crystal & space group & system & theory & remark & result \\
\hline
Co4B6O13 & I-43m & neutral vacancy on the B sublattice (V(B)), 46-site supercell, all Δμ = 0 relative to the elemental phases & LDA & not the ground state; doubtful: it includes the strain energy of another functional's geometry & formation energy E_f 7.39 eV \\
FeCo3Pd2 & P3m1 & (11-20) surface, 5.2 Å film & PBEsol & - & mean nearest-neighbour distance 2.399 Å; vertical distance between the film's topmost and bottommost nuclei 4.182 Å; shortest nearest-neighbor distance 2.284 Å \\